formula & system & method & remark & NQCC C_Q for ¹⁷O [MHz] & quadrupolar asymmetry parameter ηQ \\
\hline
melt-quenched amorphous InGaZnO₄ (quench rate 270 K/ps) & O atom (bonded to 2 In and 2 Zn at 1.95 to 2.50 Å), quenched sample no. 8, free of defects & r2SCAN & such values missed their lab check; a learned potential made the glass & 2.16 & 0.50 \\